Calculated properties

formula & case & theory & remark & solution energy (taking up rutile SnO2 and giving off monoclinic ZrO2) [eV per Sn] \\
\hline
a free-standing (101) film of 6 cation layers cut from tetragonal (P42/nmc) ZrO2 & indexed on a 3.6 × 3.6 × 5.2 Å cell, bare, doped with 1 Sn for Zr per 45 Å² cell, dopants in the outermost cation layer & one-shot HSE06 on r2SCAN+rVV10 orbitals and geometries & not checked against measurements & 0.350 \\